Relaxed structures from a DFT study of interstitial H at the Te core of the 30° Shockley partial in ZnTe (F-43m)

They can include metastable forms and reference structures, such as a clean host or a free molecule. Learned potentials proposed many of the starting structures, and made any amorphous part.

The defect in the dipole's cell (HTe288Zn288, charge -1), relaxed in r2SCAN:
577
Lattice="23.1802 -21.2111 1.0321 21.8721 21.2111 -1.1864 0 0 17.2967" pbc="T T T"
Te 11.895 10.17 -0.562
Zn 14.401 11.011 -0.451
Zn 29.393 11.078 -0.53
Te 29.394 13.694 -0.496
Te 16.936 6.584 -0.392
Zn 26.93 7.533 -0.409
Te 19.417 10.13 -0.381
Te 26.912 10.164 -0.432
Zn 21.91 11.021 -0.376
Te 14.421 13.681 -0.444
Te 21.924 13.669 -0.356
Zn 16.933 14.543 -0.368
Zn 24.422 14.572 -0.388
Zn 17.023 3.914 -0.261
Zn 24.521 3.981 -0.255
Te 24.459 6.622 -0.345
Zn 19.419 7.472 -0.347
Te 24.46 17.21 -0.316
Zn 19.506 18.096 -0.271
Te 22.06 3.081 -0.223
Zn 22.233 0.44 -0.052
Zn 29.673 0.51 -0.061
Te 19.774 -0.453 -0.029
Te 27.246 -0.453 -0.041
Te 24.945 -3.977 0.132
Zn 19.9 -3.093 0.122
Zn 14.764 0.316 0.054
Te 17.43 -3.983 0.181
Zn 27.435 -3.107 0.16
Te 30.06 -7.499 0.29
Te 32.58 -3.911 0.283
Zn 12.475 -3.079 0.349
Te 15.013 -7.515 0.351
Zn 32.565 -6.61 0.378
Zn 10.021 -6.624 0.587
Te 10.002 -4.027 0.635
Zn 35.119 -3.139 0.648
Te 40.164 -4.009 0.738
Zn 5.094 -3.078 0.805
Te 42.813 -0.458 0.894
Te 5.178 -0.442 0.921
Te 35.358 -0.447 0.938
Zn 2.739 0.458 1.024
Zn 40.358 0.454 0.95
Te 40.545 3.098 1.172
Zn 5.534 3.913 1.151
Zn 35.69 4.106 1.326
Te 35.68 6.713 1.399
Zn 33.168 0.738 1.535
Zn 8.116 7.438 1.475
Te 33.181 3.295 1.597
Te 13.166 6.55 1.645
Zn 30.657 7.594 1.608
Te 30.655 10.208 1.617
Te 10.807 2.92 1.7
Te 28.198 6.654 1.748
Te 15.655 10.118 1.719
Zn 25.658 11.048 1.738
Zn 28.159 14.59 1.681
Zn 13.274 3.85 1.82
Zn 28.229 4.026 1.827
Te 20.709 6.61 1.826
Zn 15.647 7.443 1.753
Zn 23.189 7.503 1.814
Te 23.17 10.146 1.784
Zn 18.152 10.999 1.776
Te 18.175 13.659 1.794
Te 25.664 13.684 1.763
Zn 20.68 14.549 1.811
Te 18.329 3.07 1.933
Te 25.79 3.089 1.918
Zn 20.793 3.961 1.934
Te 20.727 17.199 1.882
Zn 23.238 18.107 1.858
Zn 11.226 0.256 2.016
Te 23.512 -0.451 2.126
Te 30.972 -0.435 2.129
Zn 18.513 0.428 2.129
Zn 25.97 0.451 2.1
Te 16.076 -0.493 2.22
Te 26.141 -18.11 2.269
Zn 21.184 -17.21 2.301
Te 21.179 -3.977 2.291
Te 28.736 -3.971 2.347
Zn 23.659 -3.097 2.277
Te 21.256 -14.565 2.381
Te 28.765 -14.607 2.383
Zn 23.772 -13.687 2.359
Te 23.782 -11.031 2.393
Zn 26.292 -10.164 2.412
Zn 18.791 -10.135 2.429
Te 18.757 -7.501 2.414
Te 26.275 -7.501 2.385
Zn 21.245 -6.62 2.368
Zn 28.78 -6.644 2.437
Zn 16.177 -3.119 2.361
Zn 31.241 -3.117 2.395
Zn 16.314 -13.642 2.469
Te 31.308 -11.079 2.505
Te 16.295 -11.018 2.507
Zn 13.761 -6.643 2.529
Te 13.721 -4.032 2.484
Zn 33.809 -10.19 2.615
Te 33.821 -7.5 2.565
Zn 11.285 -10.139 2.674
Te 11.272 -7.527 2.72
Zn 36.342 -6.671 2.745
Te 36.391 -3.994 2.813
Zn 8.815 -3.097 2.842
Te 6.309 -3.997 2.941
Zn 38.928 -3.128 2.905
Te 8.875 -0.478 3.079
Te 39.086 -0.463 3.096
Zn 6.452 0.486 3.066
Zn 36.66 0.51 3.124
Zn 44.07 0.454 3.071
Te 1.47 -0.452 3.169
Zn 39.352 4.019 3.347
Te 6.777 3.115 3.395
Te 36.844 3.13 3.46
Zn 34.432 7.587 3.584
Zn 9.363 3.91 3.66
Te 9.368 6.581 3.663
Zn 31.886 4.137 3.779
Te 31.928 6.738 3.754
Zn 11.9 7.413 3.786
Te 11.885 10.111 3.758
Zn 29.395 11.079 3.794
Te 29.395 13.698 3.83
Te 16.942 6.595 3.941
Zn 26.931 7.534 3.914
Te 19.416 10.132 3.944
Te 26.914 10.165 3.892
Zn 14.388 10.984 3.87
Zn 21.91 11.023 3.948
Te 14.413 13.659 3.879
Zn 24.424 14.572 3.935
Te 14.573 3.038 4.046
Te 29.492 3.128 3.996
Te 24.46 6.623 3.979
Zn 19.43 7.478 3.98
Te 21.924 13.67 3.968
Zn 16.925 14.531 3.956
Te 24.462 17.212 4.003
Te 22.07 3.08 4.113
Zn 17.04 3.941 4.078
Zn 24.529 3.983 4.074
Zn 19.501 18.09 4.054
Te 12.376 -0.513 4.348
Te 19.792 -0.457 4.304
Te 27.244 -0.451 4.284
Zn 22.248 0.439 4.277
Zn 29.671 0.51 4.263
Zn 24.926 -17.221 4.433
Zn 14.812 0.411 4.367
Te 22.397 -18.109 4.454
Te 25.005 -14.566 4.518
Zn 27.538 -13.713 4.539
Te 22.506 -7.5 4.534
Zn 25.002 -6.629 4.536
Te 17.447 -3.996 4.522
Te 24.942 -3.975 4.456
Zn 19.913 -3.097 4.45
Zn 27.432 -3.105 4.483
Te 17.525 -14.557 4.617
Zn 20.029 -13.669 4.551
Te 20.031 -11.026 4.586
Te 27.545 -11.042 4.578
Zn 22.532 -10.148 4.553
Te 30.06 -7.506 4.615
Zn 17.501 -6.626 4.586
Te 32.579 -3.913 4.607
Zn 12.468 -3.117 4.645
Zn 30.063 -10.191 4.655
Zn 15.045 -10.142 4.684
Te 15.02 -7.523 4.681
Zn 32.563 -6.612 4.702
Te 12.544 -11.01 4.817
Zn 10.026 -6.641 4.905
Te 10.009 -4.035 4.977
Zn 35.118 -3.14 4.971
Te 40.16 -4.019 5.062
Zn 5.098 -3.084 5.119
Te 42.808 -0.463 5.219
Te 5.191 -0.44 5.223
Te 35.357 -0.448 5.262
Zn 2.744 0.459 5.332
Zn 40.354 0.454 5.275
Zn 10.045 0.298 5.407
Te 40.542 3.097 5.494
Zn 5.549 3.955 5.578
Zn 35.69 4.105 5.65
Te 35.681 6.712 5.724
Te 10.596 2.958 5.825
Zn 8.125 7.433 5.83
Zn 33.168 0.738 5.86
Te 33.181 3.295 5.921
Zn 30.658 7.595 5.932
Te 30.657 10.21 5.941
Te 13.132 6.512 5.995
Te 15.64 10.098 6.045
Zn 28.148 14.583 6.008
Zn 13.146 3.804 6.125
Te 28.199 6.655 6.072
Zn 15.629 7.419 6.088
Zn 23.189 7.5 6.139
Te 23.166 10.143 6.108
Zn 18.141 10.987 6.101
Zn 25.654 11.042 6.062
Te 18.17 13.65 6.118
Te 25.656 13.676 6.087
Zn 20.675 14.544 6.135
Te 25.791 3.089 6.247
Zn 28.23 4.027 6.154
Te 20.709 6.608 6.152
Te 20.727 17.196 6.205
Zn 23.24 18.106 6.179
Te 18.318 3.07 6.264
Zn 20.787 3.961 6.261
Zn 18.516 0.426 6.448
Zn 25.971 0.451 6.428
Te 16.071 -0.468 6.536
Te 23.513 -0.452 6.458
Te 30.972 -0.434 6.451
Te 26.164 -18.105 6.587
Zn 21.18 -17.209 6.62
Te 21.182 -3.976 6.624
Zn 23.662 -3.097 6.606
Te 21.254 -14.564 6.703
Te 28.765 -14.588 6.718
Zn 23.767 -13.682 6.68
Te 23.78 -11.029 6.714
Zn 26.289 -10.162 6.73
Te 18.758 -7.499 6.749
Te 26.273 -7.5 6.706
Zn 21.246 -6.619 6.695
Te 28.735 -3.969 6.669
Zn 16.164 -3.103 6.671
Zn 31.24 -3.115 6.716
Zn 16.315 -13.643 6.794
Te 31.306 -11.086 6.837
Te 16.297 -11.019 6.834
Zn 18.792 -10.134 6.757
Zn 13.761 -6.628 6.846
Zn 28.777 -6.64 6.756
Te 13.711 -4.017 6.81
Zn 33.811 -10.206 6.932
Te 33.821 -7.513 6.884
Zn 11.286 -10.134 6.998
Te 11.274 -7.522 7.047
Zn 36.339 -6.677 7.066
Te 36.389 -3.999 7.135
Zn 8.77 -3.064 7.147
Zn 38.926 -3.132 7.228
Te 6.287 -4.009 7.265
Te 39.083 -0.466 7.42
Zn 6.476 0.393 7.398
Zn 36.659 0.51 7.448
Zn 44.074 0.452 7.388
Te 1.478 -0.451 7.482
Te 8.869 -0.514 7.543
Zn 39.351 4.019 7.67
Te 6.758 3.056 7.757
Te 36.844 3.129 7.784
Zn 34.433 7.588 7.908
Zn 9.36 3.77 7.992
Te 9.362 6.502 8.004
Zn 31.888 4.138 8.103
Te 31.929 6.739 8.078
Zn 11.863 7.41 8.129
Te 11.876 10.106 8.081
Zn 29.394 11.078 8.118
Zn 26.931 7.532 8.239
Te 26.912 10.163 8.216
Zn 14.381 10.979 8.195
Te 14.41 13.655 8.202
Te 29.394 13.695 8.153
Te 29.495 3.128 8.321
Te 16.93 6.584 8.267
Te 24.46 6.621 8.303
Zn 19.42 7.469 8.303
Te 19.41 10.125 8.268
Zn 21.905 11.018 8.271
Te 21.919 13.665 8.292
Zn 16.923 14.528 8.279
Zn 24.419 14.568 8.26
Te 24.455 17.208 8.329
Te 14.488 3.015 8.354
Te 22.058 3.08 8.44
Zn 16.963 3.92 8.384
Zn 24.52 3.981 8.4
Zn 19.5 18.089 8.375
Te 12.341 -0.549 8.523
Te 19.775 -0.451 8.636
Te 27.249 -0.454 8.609
Zn 22.236 0.439 8.604
Zn 29.675 0.51 8.588
Zn 24.92 -17.218 8.745
Zn 14.735 0.349 8.697
Te 22.395 -18.11 8.769
Te 24.997 -14.563 8.839
Te 17.43 -3.973 8.847
Te 24.947 -3.978 8.781
Zn 19.903 -3.092 8.776
Zn 27.436 -3.107 8.808
Te 17.525 -14.558 8.941
Zn 20.03 -13.671 8.875
Zn 27.522 -13.697 8.871
Te 20.034 -11.029 8.91
Te 27.539 -11.031 8.899
Zn 22.534 -10.149 8.879
Te 22.51 -7.501 8.859
Te 30.057 -7.495 8.935
Zn 17.494 -6.607 8.912
Zn 25.006 -6.632 8.861
Te 32.579 -3.91 8.927
Zn 30.055 -10.174 8.975
Zn 15.045 -10.137 9.007
Te 15.016 -7.515 9.002
Zn 32.563 -6.609 9.017
Zn 12.475 -3.076 9.009
Te 12.545 -11.008 9.141
Zn 10.022 -6.628 9.232
Te 10.004 -4.029 9.284
Zn 35.119 -3.14 9.294
Te 40.159 -4.02 9.385
Zn 5.089 -3.087 9.451
Te 42.81 -0.463 9.538
Te 5.166 -0.444 9.564
Te 35.358 -0.448 9.587
Zn 40.356 0.453 9.596
Zn 2.724 0.456 9.663
Te 40.543 3.096 9.815
Zn 5.493 3.967 9.893
Zn 35.691 4.106 9.975
Te 35.681 6.713 10.048
Zn 8.109 7.458 10.124
Zn 33.17 0.738 10.186
Te 10.684 2.973 10.21
Te 33.182 3.295 10.246
Te 13.151 6.564 10.314
Zn 30.657 7.594 10.257
Te 30.656 10.208 10.265
Zn 28.153 14.585 10.33
Te 28.198 6.654 10.397
Zn 15.645 7.448 10.415
Te 15.648 10.119 10.37
Te 23.167 10.142 10.431
Zn 18.148 10.997 10.427
Zn 25.654 11.044 10.385
Te 18.172 13.657 10.442
Te 25.658 13.679 10.41
Zn 13.183 3.872 10.503
Zn 28.231 4.026 10.477
Te 20.707 6.606 10.472
Zn 23.188 7.498 10.461
Zn 20.676 14.547 10.459
Te 20.723 17.197 10.529
Zn 23.234 18.106 10.505
Te 18.27 3.077 10.58
Te 25.793 3.087 10.568
Zn 20.75 3.957 10.58
Zn 11.165 0.304 10.65
Zn 25.972 0.45 10.75
Te 23.515 -0.454 10.777
Te 30.974 -0.436 10.777
Zn 18.484 0.436 10.779
Te 26.128 -18.105 10.906
Zn 21.18 -17.209 10.941
Te 21.182 -3.978 10.943
Zn 23.662 -3.099 10.928
Te 16.032 -0.442 10.881
Te 21.254 -14.565 11.027
Te 28.751 -14.577 11.035
Zn 23.768 -13.683 11.009
Te 23.782 -11.029 11.04
Te 26.276 -7.501 11.033
Zn 21.247 -6.621 11.018
Te 28.738 -3.971 10.996
Zn 16.161 -3.077 11.011
Zn 31.242 -3.117 11.041
Zn 16.315 -13.642 11.118
Te 31.3 -11.067 11.148
Zn 26.291 -10.162 11.062
Zn 18.792 -10.136 11.078
Te 18.76 -7.502 11.064
Zn 28.78 -6.643 11.086
Te 13.72 -4.031 11.135
Te 16.297 -11.019 11.156
Zn 33.802 -10.182 11.245
Te 33.819 -7.496 11.202
Zn 13.762 -6.642 11.178
Zn 11.285 -10.137 11.322
Te 11.273 -7.526 11.368
Zn 36.341 -6.671 11.388
Te 36.391 -3.994 11.458
Zn 8.8 -3.112 11.487
Te 6.295 -4.004 11.589
Zn 38.929 -3.129 11.551
Te 8.833 -0.497 11.696
Te 39.087 -0.464 11.744
Zn 6.418 0.483 11.727
Zn 44.066 0.452 11.714
Te 1.466 -0.453 11.812
Zn 36.662 0.51 11.771
Zn 39.354 4.019 11.994
Te 6.704 3.11 12.062
Te 36.846 3.13 12.109
Zn 9.28 3.907 12.236
Zn 34.432 7.588 12.233
Te 9.357 6.588 12.298
Zn 31.887 4.138 12.428
Te 31.928 6.739 12.403
Zn 11.873 7.481 12.427
Te 11.873 10.16 12.394
Zn 29.393 11.078 12.441
Te 26.911 10.163 12.54
Zn 14.388 10.999 12.522
Te 14.415 13.672 12.526
Te 29.391 13.695 12.478
Te 29.494 3.127 12.645
Te 16.948 6.594 12.584
Te 24.458 6.621 12.627
Zn 19.431 7.476 12.626
Zn 26.929 7.532 12.562
Te 19.417 10.132 12.591
Zn 21.91 11.022 12.595
Te 21.922 13.669 12.615
Zn 16.928 14.538 12.604
Zn 24.421 14.572 12.583
Te 22.058 3.079 12.747
Zn 16.919 3.923 12.715
Zn 24.519 3.981 12.716
Te 24.455 17.21 12.65
Zn 19.504 18.093 12.703
Te 14.42 3.125 12.792
Te 19.78 -0.454 12.945
Te 27.247 -0.453 12.933
Zn 22.237 0.439 12.921
Zn 29.674 0.509 12.913
Te 12.331 -0.505 12.983
Zn 14.736 0.5 13.024
Te 22.384 -18.11 13.093
Zn 24.906 -17.217 13.078
Te 24.945 -3.977 13.105
Zn 19.908 -3.093 13.096
Zn 27.435 -3.106 13.133
Te 24.999 -14.563 13.166
Zn 20.031 -13.671 13.201
Zn 27.531 -13.706 13.212
Te 20.033 -11.029 13.234
Te 27.544 -11.037 13.229
Zn 22.534 -10.15 13.205
Te 22.509 -7.502 13.184
Zn 17.498 -6.62 13.229
Zn 25.005 -6.631 13.186
Te 17.441 -3.989 13.158
Te 17.526 -14.558 13.266
Zn 30.064 -10.189 13.312
Zn 15.045 -10.143 13.332
Te 15.02 -7.524 13.329
Te 30.061 -7.503 13.263
Zn 32.564 -6.61 13.346
Te 32.58 -3.911 13.253
Zn 12.454 -3.101 13.282
Te 12.544 -11.009 13.466
Zn 10.022 -6.639 13.552
Te 9.999 -4.036 13.624
Zn 35.12 -3.138 13.618
Te 40.162 -4.013 13.71
Zn 5.089 -3.081 13.771
Te 42.812 -0.46 13.869
Te 5.182 -0.446 13.886
Te 35.359 -0.446 13.91
Zn 40.357 0.454 13.923
Zn 9.957 0.258 14.031
Zn 2.74 0.455 13.98
Te 40.544 3.097 14.142
Te 10.469 2.866 14.313
Zn 5.496 3.913 14.307
Zn 35.692 4.105 14.299
Te 35.681 6.713 14.372
Zn 33.169 0.738 14.509
Zn 8.116 7.419 14.468
Te 33.183 3.295 14.57
Te 13.162 6.66 14.588
Zn 30.656 7.595 14.581
Te 30.655 10.209 14.589
Te 28.197 6.654 14.72
Zn 15.662 7.473 14.716
Te 15.663 10.142 14.693
Zn 18.161 11.012 14.749
Zn 25.651 11.039 14.71
Te 25.651 13.672 14.735
Zn 28.142 14.577 14.657
Zn 28.228 4.026 14.8
Te 20.708 6.607 14.799
Zn 23.187 7.498 14.787
Te 23.165 10.141 14.756
Te 18.18 13.669 14.766
Zn 20.685 14.554 14.784
Zn 23.244 18.11 14.832
Te 18.306 3.072 14.877
Te 25.788 3.089 14.889
Zn 20.773 3.958 14.892
Te 20.732 17.203 14.855
Te 23.511 -0.452 15.1
Te 30.974 -0.436 15.101
Zn 18.493 0.431 15.086
Zn 25.969 0.451 15.074
Zn 12.909 3.974 15.063
Te 26.116 -18.111 15.226
Te 16.052 -0.469 15.152
Zn 21.182 -17.21 15.272
Zn 23.77 -13.686 15.337
Zn 21.246 -6.62 15.342
Te 21.181 -3.977 15.267
Te 28.738 -3.97 15.319
Zn 16.154 -3.098 15.304
Zn 23.66 -3.097 15.252
Te 21.255 -14.565 15.353
Te 28.757 -14.604 15.367
Zn 16.316 -13.643 15.443
Te 23.783 -11.031 15.365
Zn 26.292 -10.162 15.385
Zn 18.792 -10.136 15.403
Te 18.758 -7.501 15.39
Te 26.276 -7.501 15.357
Zn 28.78 -6.642 15.408
Te 13.703 -4.018 15.445
Zn 31.242 -3.117 15.366
Te 31.309 -11.089 15.487
Te 16.297 -11.02 15.482
Te 33.82 -7.496 15.533
Zn 13.757 -6.626 15.491
Zn 33.805 -10.185 15.585
Zn 11.283 -10.132 15.646
Te 11.27 -7.52 15.695
Zn 36.341 -6.668 15.715
Te 36.39 -3.991 15.784
Zn 8.751 -3.066 15.795
Te 6.274 -4.02 15.914
Zn 38.928 -3.127 15.877
Zn 44.081 0.453 16.041
Te 1.483 -0.451 16.139
Te 39.086 -0.462 16.069
Zn 6.459 0.485 16.054
Zn 36.66 0.511 16.096
Te 8.832 -0.532 16.193
Zn 39.354 4.018 16.321
Te 6.817 3.076 16.361
Te 36.846 3.13 16.434
H 12.033 4.549 16.472
Zn 10.438 4.075 16.641
Te 9.401 6.561 16.644
Zn 34.432 7.588 16.555
Te 31.928 6.739 16.726
Zn 11.889 7.487 16.742
Zn 31.886 4.138 16.751
Te 14.6 2.955 17.025
Te 29.492 3.128 16.968
Te 12.354 -0.554 17.158
Te 22.391 -18.11 17.424
Zn 24.92 -17.227 17.408
Te 25.005 -14.569 17.491
Zn 20.031 -13.672 17.525
Zn 27.537 -13.704 17.524
Zn 22.535 -10.151 17.528
Te 22.509 -7.502 17.507
Zn 25.005 -6.631 17.51
Te 17.526 -14.559 17.591
Te 20.034 -11.029 17.559
Te 27.544 -11.035 17.552
Zn 30.061 -10.181 17.628
Zn 17.494 -6.614 17.552
Zn 15.043 -10.136 17.654
Te 12.544 -11.009 17.788
